Computed values

DFT (PBEsol) gives monoclinic Pd1 Te4 Zr1 (C2/m) (remark: doubtful: the cell and its end members may not have kept one structure) an energy of mixing from PdTe2 and ZrTe2 in the P-3m1 structure of 129.5 meV/atom.